At the HSE06 ΔSCF on r2SCAN+rVV10 geometries level, a surface Ga atom (bonded to 3 O, and to O of the adsorbate; 1.0 Å below the adsorbate-free surface's top heavy atom) beside adsorbed atomic O on amorphous InGaZnO4 bearing 6.9 OH groups per square nanometer (coverage 0.86 per nm²) (remark: its lab check passed, but had no case like this; one small patch, and a learned potential made the glass; the surface is metastable, as it has a lower form; a bond of the surface opens) shows a XPS chemical shift of Ga 2p3/2 from the substrate component of 0.45 eV.